First-principles data

| compound | system | method | remark | result |
|---|---|---|---|---|
| SiHI2 adsorbed on Si-terminated CoSi2(111) precovered with 1.3 iPr-amd per nm² | 1.49 nm² cell, iPr-amd: N,N'-diisopropylacetamidinate | rev-vdW-DF2 | - | closest Si(ads)–Co(surf) contact 2.25 Å; shortest bond from adsorbate Si to surface Si 2.80 Å; largest I-Si bond length inside the adsorbate 2.59 Å; Si-H bond length of the adsorbed species 1.51 Å |
| SiH₃SiHSiH₃ on Co/Si-terminated CoSi(100) in the presence of preadsorbed chlorine (8.5 × 10¹⁴ atoms/cm²) | cell cross-section 1.17 nm^2 | rev-vdW-DF2 | the surface itself rearranges; the layer rearranges into a higher form than its reference, and a lower one may exist | closest Si(ads)–Co(surf) contact 2.31 Å; shortest bond from adsorbate Si to surface Si 2.57 Å; closest H(ads)–Co(surf) contact 1.55 Å; largest Si-H bond length inside the adsorbate 1.73 Å; max. Si-Si bond length (adsorbate) 2.47 Å |